DFT results

Q: What does r²SCAN give for Bi replacing Au at the Σ7 (321)[-111] symmetrical tilt grain boundary in face-centred cubic Au (one Bi atom per 0.32 nm² of boundary, pulled along its normal at 0 K with the lateral lattice held, 44-site bicrystal 5.1 Å across at its narrowest with boundaries 12 Å apart, strain counted from the clean bicrystal's length)?
A: The most-elongated Au-Au bond distance at a strain of 0% is 3.04 angstrom, the distance from the center of the largest void to the nearest nucleus at 0% strain is 2.2 angstrom, the distance from the center of the largest void to the nearest nucleus at 18% strain is 2.7 angstrom and the largest lateral slip between neighbouring atoms at 18% strain is 2.6 angstrom.